crystal, space group, case, method, vacuum work function [eV]
Rh5Ge3, -, "(100) film, about 14 Å thick, with Pt for the outermost Rh", HSE06, 4.8
MgYPt4Al2, R-3m, "(11-20) surface, 4.3 Å film", r2SCAN, 4.3
Mg2RuGa, P63/mmc, "(10-10) surface, 11.2 Å film", PBEsol, 3.7
Pt2PdGe4, R-3m, "(11-20) surface, 7.9 Å film", r2SCAN, 4.8